formula & space group & system & theory & remark & result \\
\hline
YBiO$_{3}$ & R3c, rhombohedral & - & r2SCAN & doubtful & mean nearest-neighbour distance 2.229 Å; average distance from Bi to its 6 nearest neighbors 2.420 Å \\
tetragonal SrTiO3 & I4/mcm & C substituting for O (4-fold site), 1 in 24 & SOGGA & - & net spin magnetic moment per cell 2 μ_B; maximum spin magnetic moment on a single atom 0.673 μ_B \\
Rb$_{2}$AgFeF$_{6}$ & Fm$\bar{3}$m, cubic & Mg at the Ag position, 1 in 4 & PBEsol & not the ground state; doubtful & net spin magnetic moment per cell 19 μ_B \\
ordered Rb$_{0.2}$Na$_{0.8}$I & C2/m, monoclinic & - & PBEsol & - & transverse sound velocity v$_{t}$ of the polycrystalline aggregate 1.423 km/s; Debye temperature (elastic) 143.3 K \\
Cr$_{2}$CoGe & F$\bar{4}$3m, cubic & - & MACE-MPA-0 (machine-learned potential) & without LO-TO splitting & top zone-centre optical mode 246 1/cm \\
AgNi$_{2}$VS$_{4}$ & P$\bar{4}$2m, tetragonal & Cd at the vanadium position, 1 in 4 & PBEsol & - & substitution energy E$_{sub}$ 4.42 eV \\
FePtCu2 & P4mm & (110) surface, 5.7 Å film & LDA & doubtful: it includes the strain energy of another functional's geometry & surface energy σ 2.59 J m-2 \\
M-type lutetium orthotantalate & C2/c, monoclinic & Cr at the Lu position, 1 in 4 & PBEsol & - & calculated maximum bandgap in the neighbourhood of the Fermi energy 1.510 eV; calculated highest occupied to lowest unoccupied eigenvalue gap 1.510 eV \\
CoNiCu & P4mm, tetragonal & - & PBEsol & - & density of states within about 0.2 eV of the Fermi energy 1.066 states/eV per atom; spin polarisation near the Fermi level -66.24 %; Voigt–Reuss–Hill shear modulus 89.36 GPa; Hill Young's modulus E$_{H}$ 234.7 GPa; C$_{11}$ 363.6 GPa; C$_{12}$ 102.9 GPa \\
Ni2Sn3 & - & (0001) film, about 11 Å thick, with Au for the outermost Ni & HSE12 & - & calculated band gap 0.00 eV \\
chalcopyrite CuGaSe2 & I-42d & Hf substituting for Cu, 1 in 8 & PET-OMat-S (machine-learned potential) & - & substitution energy E$_{sub}$ 1.06 eV \\
L12 Pt$_{3}$In(311) & Pm$\bar{3}$m, cubic & 4.8 Å film & r2SCAN & - & density of states within about 0.2 eV of the Fermi energy 0.956 states/eV per atom \\
Sc$_{3}$N$_{2}$ & P$\bar{3}$m1, trigonal & neutral N vacancy, 35-atom cell, Sc-rich & PBEsol & - & formation energy E$_{f}$ 0.50 eV \\
Ca$_{2}$Au$_{2}$AsSb & P3m1, trigonal & neutral Ca vacancy (site 1 of 2), 24-atom cell, from the pure elements & r2SCAN & - & formation energy E$_{f}$ 3.28 eV \\
Ru$_{2}$Co$_{3}$Ni$_{2}$ & R3m, rhombohedral & - & BEEF-vdW & doubtful: it includes the strain energy of another functional's geometry & enthalpy of formation 0.16 eV/atom \\
FrGaSSe & P$\bar{1}$, triclinic & - & r2SCAN & - & calculated band gap 3.12 eV \\
TaNb$_{2}$Mo$_{3}$(010) & Amm2, orthorhombic & 6.4 Å film & HSE06 & doubtful: it includes the strain energy of another functional's geometry & surface energy σ 3.37 J m-2 \\
NaHgPS$_{4}$(100) & I$\bar{4}$, tetragonal & 15.9 Å film & LDA & doubtful: the cells may differ in a second way, such as a distortion that only some of them made, so their differences needn't come from the stated change & electron affinity (EA) 3.35 eV \\
Ba$_{8}$ZnHg$_{3}$O$_{12}$ & P1, triclinic & - & MACE-MPA-0 (machine-learned potential) & - & enthalpy of formation -2.01 eV/atom \\
SnSiO$_{3}$ & Cmcm, orthorhombic & - & rev-vdW-DF2 & - & enthalpy of formation -2.05 eV/atom \\
laitakarite (Bi4Se3) & R-3m & C substituting for Se (3-fold site), 1 in 12 & r²SCAN+D4 & - & substitution energy E$_{sub}$ 4.66 eV \\
ZnAlSbTe & Cm & - & PET-OMat-S+D3(BJ) (machine-learned potential) & - & Voigt–Reuss–Hill shear modulus 25.79 GPa; Hill Young's modulus E$_{H}$ 66.04 GPa; Poisson's ratio (Voigt–Reuss–Hill average) 0.281; longitudinal sound speed in the polycrystalline material 4.132 km/s; transverse sound velocity v$_{t}$ of the polycrystalline aggregate 2.282 km/s; Debye temperature (elastic) 247.4 K \\
Sr$_{2}$Pt$_{3}$AuAs$_{4}$ & P$\bar{4}$m2, tetragonal & - & HSE06 & - & density of states within about 0.4 eV of the Fermi energy 0.305 states/eV per atom \\
CaRh$_{2}$Ge$_{2}$(100) & P4/nmm, tetragonal & 8.4 Å film & r²SCAN+SOC & - & calculated band gap 0.00 eV \\